DFT results

According to r2SCAN+rVV10, the (101̄1) face of rhombohedral GeSb₂Se₂Te₂ (R3̄m, no. 166) (film 7.1 angstroms in thickness) (remark: doubtful: it includes the strain energy of another functional's geometry) has a surface energy of 0.3 J/m².
At the MACE-MPA-0 (machine-learned potential) level, trigonal TiMo₃CN₃ (P3m1, no. 156) shows a volume of 10 Å³ per atom.
According to PBE+D3(BJ), bismuth incorporated on the selenium sublattice (Bi_Se) in trigonal In₄TeSeS₂ (P3m1, no. 156) (on 1 of 4 sublattice sites) (remark: doubtful) has a net spin moment of the cell of 0.314 μB and a largest spin moment on one atom of 0.043 μB.
At the PBE level, the (001) face of Ruddlesden-Popper Ba₂PbO₄ (film 20.1 angstroms in thickness) shows a calculated smallest direct gap of 1.260 eV.
According to PBE, the (010) face of orthorhombic WMoGe₂Si₂ (Amm2, no. 38) (film 4.6 angstroms in thickness) has a density of states within about 0.2 eV of the Fermi level of 0.698 states/eV per atom.
According to PBEsol, the (001) face of C49 TiSi₂ (Cmcm, no. 63) (film 9.0 angstroms in thickness) has a calculated band gap of 0.0 eV. Experiment gives bulk TiSi2 (C49, Cmcm) a band gap of 0 eV (metallic, no gap).
According to r2SCAN, the (100) surface of TiMo (Cmmm) (9.5 Å film) has a calculated band gap of 0.0 eV.
According to PBEsol, Ba2MgInSiGe (Cm) has a volume of 30 Å³ per atom.